Computed values

[RPBE on r²SCAN geometries] hexagonal Pd2Si (P-62m), Sc diffusing by the vacancy mechanism, Pd-site substitutional–vacancy pair, vacancy also on the Pd site (remark: not checked against measurements): solute-vacancy binding energy (positive if they attract) = 0.07 eV
[RPBE on r²SCAN geometries] OsAl (Pm-3m), Hf migration by the vacancy mechanism, starting from Hf on Os's site and a vacancy of Os, whose lowest pair has Hf moved to Al's site (remark: not checked against measurements; the host rearranges differently round the pair and the lone vacancy): solute-vacancy binding energy (positive if they attract) = 0.52 eV
[RPBE on r²SCAN geometries] cubic RuSi (Pm-3m), Ca diffusing by the vacancy mechanism, Si-site substitutional–vacancy pair, vacancy also on the Si site (remark: not checked against measurements; may not be converged with the cell's size): solute-vacancy binding energy (positive if they attract) = -0.13 eV
[optB86b-vdW on r²SCAN geometries] trigonal Ni2Al3 (P-3m1), Mo diffusing by the vacancy mechanism, Ni-site substitutional–vacancy pair, vacancy also on the Ni site (remark: not checked against measurements): solute-vacancy binding energy (positive if they attract) = 0.82 eV